DFT results

compound & symmetry & functional & energy of formation [eV per atom] \\
\hline
praseodymium metaborate & C2/c & r2SCAN & -2.95 \\
Cs$_2$Be$_2$O$_3$ & P2$_1$/c & r²SCAN+rVV10 & -2.29 \\